DFT results

crystal & case & theory & ground-state QTAIM charge of Hf [e] & QTAIM charge of Hf in the presence of the core hole, including the hole's charge [e] \\
\hline
hydroxylated monoclinic HfO$_2$($\bar{1}$11) surface (2.3 terminal OH/nm², 2.3 bridging OH/nm²) & surface Hf atom (bonded to 6 O, and to F of the adsorbate; 1.9 Å below the adsorbate-free surface's top heavy atom) beside intact adsorbed CH2F2, coverage 0.76 per nm² & r2SCAN on r2SCAN+rVV10 geometries & 2.65 & 2.80 \\